DFT results

- 4H-SiC(0001) with a monolayer of H (one on each outermost Si atom), etch step (*C)3Si(OH) + H2O(g) → (*C)2Si(OH)2 + *CH (H2O breaking the Si-C back bond), in-plane cell area of 0.98 nm²: r²SCAN+rVV10 (remark: on the hexagonally stacked one of this polytype's two terraces) Si-O distance at the transition state (a bond that the reaction forms) 1.79 Å, C-H distance at the transition state (a bond that the reaction forms) 1.36 Å, O-H distance at the transition state (a bond that the reaction breaks) 1.18 Å, Si-C distance at the transition state (a bond that the reaction breaks) 2.38 Å, lower bound on the transition state's imaginary frequency 1030 cm-1